{"formula": "GaCsS₂-mC16", "xc": "DFT-PBEsol", "formation energy per atom [eV per atom]": -1.1}
{"formula": "GeCu", "sg": "P6₃/mmc", "xc": "vdW-DF3-opt2", "remark": "doubtful: it includes the strain energy of another functional's geometry", "formation energy per atom [eV per atom]": 0.1}
{"formula": "ordered ZnS₀.₇₅Se₀.₂₅", "sg": "I4/mmm", "xc": "LAK", "formation energy per atom [eV per atom]": -0.6}
{"formula": "Mn₂Sr₂OS₂F₂", "sg": "I4/mmm", "xc": "r2SCAN+rVV10", "formation energy per atom [eV per atom]": -2.7}
{"formula": "Al₅Ir₃", "sg": "P2/m", "xc": "rev-vdW-DF2", "formation energy per atom [eV per atom]": -0.5}
{"formula": "Ga₂CuAuTe₄", "sg": "I4̄2m", "xc": "r2SCAN+SOC", "formation energy per atom [eV per atom]": -0.3}
{"formula": "TiZr₂WN₂", "sg": "Amm2", "xc": "LAK", "remark": "doubtful: it includes the strain energy of another functional's geometry", "formation energy per atom [eV per atom]": -1.0}
{"formula": "Cu4SiGeS4Te2", "sg": "Cm", "xc": "DFT-PBEsol", "formation energy per atom [eV per atom]": -0.3}
{"formula": "Cd₄RhSc", "sg": "F4̄3m", "xc": "DFT-PBEsol", "formation energy per atom [eV per atom]": -0.1}
{"formula": "AlAu₂Zn", "sg": "P4/mmm", "xc": "AM05", "formation energy per atom [eV per atom]": -0.3}
{"formula": "LiLaOSe", "sg": "P4/nmm", "xc": "vdW-DF-C09", "formation energy per atom [eV per atom]": -2.6}
{"formula": "SnInZn₂Pd₄", "sg": "P4/mmm", "xc": "DFT-PBEsol", "formation energy per atom [eV per atom]": -0.5}
{"formula": "Cu₃ZnO₄", "sg": "Pm3̄m", "xc": "HSE06+D3(BJ)", "formation energy per atom [eV per atom]": -0.5}
{"formula": "InCa₃O", "sg": "Pm3̄m", "xc": "hybrid DFT (HSE06)", "formation energy per atom [eV per atom]": -1.4}
{"formula": "Sc₂NiO", "sg": "R3m", "xc": "hybrid DFT (HSE06)", "formation energy per atom [eV per atom]": -1.5}
{"formula": "HfCl2I2", "sg": "P2/c", "xc": "PET-OMat-S+D3(BJ) (machine-learned potential)", "formation energy per atom [eV per atom]": -1.7}
{"formula": "TiPd", "sg": "P4/mmm", "xc": "mBEEF", "formation energy per atom [eV per atom]": -0.6}
{"formula": "AlRu₄Mo₃", "sg": "Cmmm", "xc": "LAK", "remark": "doubtful: it includes the strain energy of another functional's geometry", "formation energy per atom [eV per atom]": -0.2}
{"formula": "MoHf₂C₃", "sg": "P3̄m1", "xc": "WC", "remark": "doubtful: it includes the strain energy of another functional's geometry", "formation energy per atom [eV per atom]": -0.8}
{"formula": "InBiO4", "sg": "Cmmm", "xc": "hybrid DFT (HSE06)", "formation energy per atom [eV per atom]": -1.1}
{"formula": "PdMo₂Si₃", "sg": "Amm2", "xc": "DFT (r2SCAN)", "formation energy per atom [eV per atom]": -0.1}
{"formula": "AlCo₃Sc₂", "sg": "R3̄m", "xc": "RPA@r2SCAN", "formation energy per atom [eV per atom]": -0.4}
{"formula": "Li₂GeTe₃", "sg": "Imm2", "xc": "PET-OMat-S (machine-learned potential)", "formation energy per atom [eV per atom]": -0.5}
{"formula": "Mg₆Se₅S", "sg": "P6̄2m", "xc": "PET-OMAD-S (machine-learned potential)", "formation energy per atom [eV per atom]": -1.3}